We ran DFT (r2SCAN) on La2Pd4Ga3Bi [P-4m2, No. 115] and found that its N(EF) is 0.56 per eV per atom. We ran DFT (r2SCAN) on VNiPd2 [I4/mmm] and found that its nearest-neighbour Ni–Pd distance is 2.66 Å and its nearest-neighbour V–Pd distance is 2.66 Å. When Ba2AgAl3Ge4 [P-4m2, No. 115] is calculated with DFT (r2SCAN), the interband ε2 at 0.5 eV is 41, the interband ε2 at 0.75 eV is 26, the interband ε2 at 1 eV is 13, the interband ε2 at 1.25 eV is 9.8, the interband ε2 at 1.5 eV is 15 and the interband ε2 at 2 eV is 22. When La4Ru2Zn [R-3m, No. 166] is calculated with DFT (r2SCAN), the interband ε2 at 0.5 eV is 53, the interband ε2 at 0.75 eV is 46, the interband ε2 at 1 eV is 37, the interband ε2 at 1.25 eV is 28, the interband ε2 at 1.5 eV is 20 and the interband ε2 at 2 eV is 19. When BaSn2Sb2 [I4/mmm, No. 139] is calculated with r2SCAN+rVV10, the absorption cross section per unit volume of a small sphere in water from 400 to 700 nm is 12 μm²/μm³ and the absorption cross section per unit volume of a small sphere in water from 700 to 1350 nm is 4.3 μm²/μm³. We ran DFT (r2SCAN) on AgAuF4 (silver tetrafluoroaurate) [I4/mcm, No. 140] and found that its B/G ratio is 3.37, its longitudinal acoustic velocity is 3.19 km/s, its shear wave velocity is 1.47 km/s, its Debye-averaged speed of sound is 1.66 km/s, its Debye temperature TD is 201 K and its minimal lattice thermal conductivity (k_min) is 0.57 W/(m·K). We ran DFT (r2SCAN) on SrPd2As2 [P4/mmm, No. 123] and found that its Drude plasma frequency is 4.49 eV, its rms band velocity at the Fermi level is 7.80 ×10⁵ m/s, its ρ0λ product is 19.9 ×10⁻¹⁶ Ω m², its lowest plasma frequency ωp is 4.01 eV, its highest plasma frequency ωp in any direction is 4.72 eV and its product of bulk resistivity and mean free path (ρ0λ) along the optimal axis is 18.4 ×10⁻¹⁶ Ω m². We ran DFT (r2SCAN) on Nb6Mo5Pd [Immm] and found that its elastic stiffness constant C44 is 64.9 GPa, its elastic stiffness constant C55 is 126 GPa and its elastic stiffness constant C66 is 67.7 GPa.